DFT results

Calculations on CsAuC2N2 (space group R-3) with DFT-PBEsol yield a theoretical Eg of 3.40 eV. With DFT-HSE06, we obtain for ordered In0.5Al0.5N (space group Pmn2_1) (+3% biaxial strain parallel to (001)) a theoretical min. direct gap of 1.971 eV. Experiment gives In0.5Al0.5N (alloy, wurtzite, P63mc) an optical gap of 2.56 eV (film, sputtered on sapphire, degenerate n-type 10^20-10^21 cm-3, Burstein-Moss shifted). Calculations on WAl2 (space group P6_3/mmc) with MACE-MPA-0 (machine-learned potential) yield a ΔEf of 0.37 eV per atom. With DFT (LDA), we obtain for ordered Si0.5Ge0.5 (space group Imm2) an aggregate shear-wave velocity VS of 3.872 km s⁻¹ and a Debye temperature derived from elastic moduli of 464.8 K. Calculations on LiScS2 (space group P3m1) (on the lattice of LiGaS2) with DFT (LDA) yield a theoretical min. direct gap of 2.348 eV. With MACE-MPA-0 (machine-learned potential), we obtain for Al3PAs2 (space group Imm2) a shear modulus (VRH average) of 38.94 GPa, a VRH-averaged elastic modulus E of 102.0 GPa, a VRH Poisson's ratio of 0.309, a Vickers hardness predicted by an empirical model of 5.880 GPa, an aggregate compressional wave velocity VP of 6.610 km s⁻¹ and an aggregate shear-wave velocity VS of 3.472 km s⁻¹. With DFT-PBE, we obtain for CuZn4O5 (space group R3m) a near-Fermi-level density of states (DOS, window half-width ≈ 0.2 eV) of 0.356 states/eV per atom and a max. atomic spin moment ms of 0.000 μ_B. Calculations on Nb5N6 (space group P6_3/mcm) (+3% biaxial strain parallel to (11-20)) with PET-OMat-S (machine-learned potential) yield an energy difference ΔE with respect to the unstrained lattice of 30.71 meV per atom and a mean biaxial stress (tension positive) of 13.87 GPa. Calculations on Pb2NI (space group R-3m) with DFT-PBEsol yield a near-Fermi-level density of states (DOS, window half-width ≈ 0.2 eV) of 0.152 states/eV per atom and an average band velocity magnitude at EF of 4.764 10⁵ m/s. With revPBE, we obtain for rock-salt lead(II) sulfide (+1.5% biaxial strain parallel to (001)) a theoretical min. direct gap of 0.628 eV. In experiments on unstrained PbS (rocksalt, Fm-3m), the smallest direct gap is 0.41 eV (300 K, direct). With PBE0@PBE, we obtain for ordered GaTe0.25Se0.75 (space group P3m1) (-2.4% strain applied along the [11-20] axis) a theoretical min. direct gap of 1.896 eV. Calculations on CaLa2Zr (space group P-3m1) with DFT-PBE yield a mean atomic volume of 33.9 Å³/atom. Calculations on In2GaAl3N6 (space group P3m1) (at 10 GPa) with DFT-PBE (remark: doubtful) yield a mean electronic dielectric constant ε∞ of 5.793 and a directionally averaged long-wavelength refractive index of 2.407. With DFT-r2SCAN, we obtain for Zr7As4O8 (space group P-1) a ΔEf of -2.55 eV per atom. With PET-OMat-S (machine-learned potential), we obtain for NiCu2AuSn2 (space group I4mm) a mean atomic volume of 16.9 Å³/atom. With DFT-PBEsol, we obtain for Al3GaAs4 (space group P-43m) (-1.5% biaxial strain in the (111) plane) a mean atomic volume of 22.4 Å³/atom. Calculations on ZnAl2P2I2 (space group C2) (-2% biaxial strain parallel to (001)) with MACE-MPA-0 (machine-learned potential) yield an energy difference ΔE with respect to the unstrained lattice of 4.238 meV per atom and a mean biaxial stress (tension positive) of -1.167 GPa. With MACE-MPA-0 (machine-learned potential), we obtain for ordered Cd0.5Hg0.5Te (space group Cm) an E − E(Cm order, 39% unlike pairs) of -0.747 meV per atom. With DFT-PBEsol, we obtain for SnGa4Se7 (space group Pc) (-0.5% strain applied along the [001] axis) an energy difference ΔE with respect to the unstrained lattice of 0.132 meV per atom and a tension-positive uniaxial stress of -0.236 GPa. Calculations on PdNiSi2 (space group P2_1/m) (-0.75% biaxial strain parallel to (001)) with DFT (LDA) yield a near-Fermi-level density of states (DOS, window half-width ≈ 0.2 eV) of 0.322 states/eV per atom. Calculations on ordered Ta0.5Nb0.5MoCo4 (space group P3m1) with DFT-PBEsol yield a ΔEf of -0.13 eV per atom. Calculations on ordered Sn0.5Si0.5O2 (space group Cmmm) (+2% biaxial strain parallel to (001)) with SCAN yield a CBM effective mass of 0.28 mₑ. Calculations on h-ScN (space group P63/mmc) with WC yield a theoretical Eg of 0.34 eV. In the lab, ScN (Fm-3m) shows a band gap of 0.9 eV. With DFT-PBE, we obtain for Sr2MgReS6 (space group Fm-3m) (initially I4/mmm) a theoretical Eg of 0.00 eV.